First-principles data

Formula & Symmetry & Case & Method & Result \\
\hline
FeB-type MnB & - & external pressure of 1.5 GPa & GGA-PBEsol & d_max from B to its first coordination shell 1.796 Å; change in cell volume -0.534 % \\
B4 Co1 Fe3 & Pm & uniaxial [001] strain of +2% & GGA-PBE & d_max from B to its first coordination shell 1.796 Å; mean transverse strain ε_trans -0.611 % \\